Within HSE06 on r2SCAN geometries, a Ga atom (bonded to 4 O; 3.58 Å from the defect) at an O vacancy (charge +2; the missing O was bonded to 1 In, 1 Ga and 1 Zn; nearest metals In at 2.6 Å, Zn at 2.7 Å, Zn at 2.8 Å, Ga at 2.9 Å and In at 3.1 Å) in amorphous phase of InGaZnO4 (270 K/ps quench) (remark: such values missed their lab check; a learned potential made the glass; includes a lasting rearrangement of the glass) is found to have a nuclear quadrupole coupling constant C_Q of ⁷¹Ga of 21.8 MHz.